{"formula": "orthorhombic AgSe₃I", "sg": "Pmna", "case": "bromine incorporated on the selenium sublattice (BrSe) (3-fold site), 1 of 24 replaced", "xc": "LDA", "calculated gap between filled and empty levels [eV]": 0.085}
{"formula": "tetragonal SrInP", "sg": "P4/nmm", "case": "(100) face, t_film = 6.4 Å", "xc": "TM", "remark": "doubtful: it includes the strain energy of another functional's geometry", "surface energy [J/m2]": 0.88}
{"formula": "Mg6In2N", "sg": "P4/mmm", "case": "Al substituting for In, 1 in 8", "xc": "r2SCAN+D3(BJ)", "substitution energy [eV]": 0.56}
{"formula": "Al4Co4Ni4Cu3Ag", "sg": "Immm", "xc": "PBEsol", "formation energy [eV/atom]": -0.21}
{"formula": "Y2Rh3PdIn2", "sg": "P3m1", "case": "neutral Pd-on-Y antisite (next to 6 In, 1 Pd and 7 Rh), 32-atom cell", "xc": "r²SCAN", "density of states within about 0.4 eV of the Fermi level [states/eV per atom]": 0.616}
{"formula": "CoNiCu2", "sg": "R3m", "case": "(11-20) surface, 7.4 Å film", "xc": "SOGGA", "work function [eV]": 4.40}
{"formula": "rh-indium sesquioxide", "case": "lithium incorporated on the indium sublattice (LiIn), 6.25% Li doping", "xc": "r²SCAN", "net spin moment of the cell [μB]": 2, "largest spin moment on one atom [μB]": 0.208}
{"formula": "wolframite-type scandium orthotantalate", "case": "cadmium incorporated on the scandium sublattice (CdSc), 1 of 4 replaced", "xc": "r²SCAN", "net spin moment of the cell [μB]": 1, "largest spin moment on one atom [μB]": 0.198}
{"formula": "orthorhombic AuCu₄Sn₃", "sg": "Pmm2", "case": "neutral tin on the gold site (SnAu), 32 atoms per supercell, pure elements as reference", "xc": "r²SCAN", "formation energy [eV]": -0.53}
{"formula": "CuIrS2", "case": "(11-20) film, about 14 Å thick (on the ordered crystal's own axes), with Rh for the outermost Ir", "xc": "BLYP", "ionization potential [eV]": 4.93}
{"formula": "rhombohedral MgBiO₃", "sg": "R3", "case": "lead incorporated on the bismuth sublattice (PbBi) (site 1 of 2), 25% Pb doping", "xc": "r²SCAN", "net spin moment of the cell [μB]": 1, "largest spin moment on one atom [μB]": 0.190}
{"formula": "tetragonal MnPd₄", "sg": "I4/m", "xc": "r²SCAN", "remark": "not the ground state", "lattice constant a [Å]": 6.158, "lattice constant c [Å]": 3.945, "density [g/cm³]": 10.67, "mean distance to the nearest neighbour [Å]": 2.743, "shortest distance between two atoms [Å]": 2.743}
{"formula": "trigonal AlInSi₂S₆", "sg": "P312", "xc": "r2SCAN+D3(BJ)", "bulk modulus [GPa]": 40}
{"formula": "monoclinic ScBi₂Se₂S₂Cl", "sg": "Cm", "xc": "PBEsol", "hole mass (harmonic mean over directions) [m_e]": 0.746, "energy of mixing from ScBi2S4Cl and ScBi2Se4Cl in the C2/m structure [meV/atom]": 4.094}
{"formula": "rhombohedral SrPdNiZn", "sg": "R3m", "case": "(112̄0) face, t_film = 8.5 Å", "xc": "LDA", "work function [eV]": 3.23}
{"formula": "monoclinic Hg₃Zn₂S₅", "sg": "Cm", "xc": "HSE06", "calculated widest gap near the Fermi level [eV]": 0.870, "calculated gap between filled and empty levels [eV]": 0.870}
{"formula": "monoclinic Ba₂PdGa₂", "sg": "C2/m", "case": "(010) face, t_film = 8.6 Å", "xc": "LDA", "work function [eV]": 2.21}
{"formula": "tetragonal YHfSb", "sg": "P4/nmm", "case": "(100) face, t_film = 8.5 Å", "xc": "PBEsol", "work function [eV]": 3.75}
{"formula": "orthorhombic Ti₆Nb₃FeCo₂", "sg": "Cmmm", "xc": "PET-OMat-S (machine-learned potential)", "transverse speed of sound in a polycrystal [km/s]": 2.585, "elastic Debye temperature [K]": 348.6}
{"formula": "tetragonal YCo₄Sn₂Ge₄", "sg": "I4̄2m", "case": "(100) face, t_film = 9.8 Å", "xc": "LDA", "density of states within about 0.2 eV of the Fermi level [states/eV per atom]": 0.662}
{"formula": "orthorhombic Pt₅NiCu₆", "sg": "Immm", "case": "(001) face, t_film = 11.4 Å", "xc": "PBEsol", "magnetic moment [μB/atom]": 0.06}
{"formula": "tetragonal CaRu₂As₂", "sg": "I4/mmm", "xc": "PBEsol", "formation energy [eV/atom]": -0.64}
{"formula": "InAlNSb", "sg": "P3m1", "case": "neutral N vacancy (next to 1 Al), 32-atom cell", "xc": "PBEsol", "density of states within about 0.4 eV of the Fermi level [states/eV per atom]": 0.234}
{"formula": "zinc-blende SiSn", "case": "gallium incorporated on the tin sublattice (GaSn), 1 of 16 replaced", "xc": "vdW-DF-cx", "remark": "doubtful: it includes the strain energy of another functional's geometry", "substitution energy [eV]": -0.07}
{"formula": "tetragonal ZrV₂Ga₄", "sg": "I4/mmm", "case": "(101) face, t_film = 4.0 Å", "xc": "PBEsol+DMFT", "largest lasting moment of a d shell in the paramagnet [μB]": 0.978, "largest instantaneous moment of a d shell [μB]": 2.117, "mass enhancement of the quasiparticles": 1.656}
{"formula": "CsYZnTe3", "sg": "Cmcm", "xc": "HSE06", "calculated widest gap near the Fermi level [eV]": 2.189, "calculated gap between filled and empty levels [eV]": 2.189}
{"formula": "monoclinic PdNb₂Te₆", "sg": "C2/m", "case": "sheet, 2-layer", "xc": "r2SCAN+D3(BJ)", "mean distance to the nearest neighbour [Å]": 2.717, "height between the outermost atoms [Å]": 11.00, "mean spacing of the layers [Å]": 6.776}
{"formula": "cubic MgTiCu₄", "sg": "F4̄3m", "case": "neutral vacant copper site (VCu), supercell of 24 atoms", "xc": "PBEsol", "density of states within about 0.4 eV of the Fermi level [states/eV per atom]": 0.724}
{"formula": "monoclinic GeSeTe", "sg": "C2", "case": "neutral vacant germanium site (VGe), supercell of 36 atoms", "xc": "GW (G₀W₀@PBEsol)", "calculated widest gap near the Fermi level [eV]": 0.902, "calculated gap between filled and empty levels [eV]": 0.902}
{"formula": "orthorhombic RbSr₂TaO₅", "sg": "Immm", "xc": "SevenNet-0 (machine-learned potential)", "bulk modulus [GPa]": 90}
{"formula": "cubic Pt₃In₇", "sg": "Im3̄m", "case": "copper incorporated on the indium sublattice (CuIn) (4-fold site), 1 of 28 replaced", "xc": "MACE-MPA-0 (machine-learned potential)", "substitution energy [eV]": 1.03}
{"formula": "tetragonal HfTe", "sg": "I4₁md", "xc": "PET-OMat-S (machine-learned potential)", "volume [Å³/atom]": 23.6}